Computed values

formula, space group, functional, remark, result
AgCuP2O6, C2/c, r2SCAN, elastically unstable, elastic constant (C11) 49.0 GPa; elastic constant (C12) 27.5 GPa; elastic constant (C13) 68.8 GPa; elastic constant (C22) 43.8 GPa; elastic constant (C23) 51.4 GPa; elastic constant (C33) 158 GPa
monoclinic CdCaKBr₅, "C2/c, monoclinic", HSE06, -, calculated least direct gap 4.56 eV; calculated band gap with spin-orbit coupling 4.44 eV; calculated least direct gap with spin-orbit coupling 4.44 eV